Calculated properties

We ran r2SCAN+rVV10 on ErSeI (Pmmn) and found that its m*_DOS,h is 1.6 m_0, its VB effective density of states at room temperature is 5.2e+19 cm⁻³ and its E(VB) − E(VB−1) is 0.00 eV. When In2ZrSe3 (P21/m) is calculated with r2SCAN+rVV10, the m*_DOS,h is 0.85 m_0, the VB effective density of states at room temperature is 2e+19 cm⁻³ and the E(VB) − E(VB−1) is 0.64 eV. When SnS (Cmc21) is calculated with r2SCAN+rVV10, the m*_DOS,h is 0.65 m_0, the VB effective density of states at room temperature is 1.3e+19 cm⁻³ and the E(VB) − E(VB−1) is 0.61 eV. We ran r2SCAN+U+rVV10 on CdMnBr4 (P2/m) and found that its m*_DOS,h is 4.1 m_0, its VB effective density of states at room temperature is 2.1e+20 cm⁻³ and its ΔE to next VB (same spin) is 0.03 eV. When C13H7CdNO5 (P-1, No. 2) is calculated with r2SCAN+rVV10, the m*_DOS,h is 16 m_0, the VB effective density of states at room temperature is 1.5e+21 cm⁻³ and the E(VB) − E(VB−1) is 0.00 eV. When Tl2TeOF4 (Cmcm, No. 63) is calculated with r2SCAN+rVV10, the m*_DOS,h is 2.9 m_0, the VB effective density of states at room temperature is 1.2e+20 cm⁻³ and the E(VB) − E(VB−1) is 0.18 eV. We ran r2SCAN+rVV10 on Bi2O3 (Pbcn, No. 60) and found that its m*_DOS,h is 3.6 m_0, its VB effective density of states at room temperature is 1.7e+20 cm⁻³ and its E(VB) − E(VB−1) is 0.00 eV. When Ge(BF4)2 (C2) is calculated with r2SCAN+rVV10, the m*_DOS,h is 11 m_0, the VB effective density of states at room temperature is 9.5e+20 cm⁻³ and the E(VB) − E(VB−1) is 1.03 eV.